Computed values

DFT-r2SCAN gives Ag₂Pt₃O₈ (space group C2/m, monoclinic) a net moment of 0.15 μB/atom.
DFT-r2SCAN gives Y₇Pt₃ (space group P6₃mc, hexagonal) a net moment of 0.25 μB/atom.
DFT-r2SCAN gives ZnMnCr₄S₈ (space group F4̄3m, cubic) a net moment of 0.50 μB/atom.
DFT-r2SCAN predicts that Ag₆RhF₁₂ (space group R3̄, rhombohedral) has a net moment of 0.16 μB/atom.
DFT-r2SCAN gives Ca₃Cu₂O₅ (space group Immm, orthorhombic) a net moment of 0.00 μB/atom.
DFT-r2SCAN gives Cu₃FeS₄ (space group I4̄2m, tetragonal) a net moment of 0.38 μB/atom.
DFT-r2SCAN gives Ca3CrN3 (space group Cmcm) a net moment of 0.00 μB/atom.
DFT-r2SCAN predicts that Ba₂Cu₂GaF₁₂ (space group P1̄, triclinic) has a net moment of 0.00 μB/atom.
r2SCAN+U predicts that SrCu3Mn4O12 (space group Im-3) has a net moment of 0.45 μB/atom.
r2SCAN+U gives Ca₂TaMoO₆ (space group C2/m, monoclinic) a net moment of 0.00 μB/atom.
r2SCAN+U gives CaV₂O₄ (space group C222₁, orthorhombic) a net moment of 0.00 μB/atom.
DFT-r2SCAN predicts that CuVO₃F (space group P1̄, triclinic) has a net moment of 0.00 μB/atom.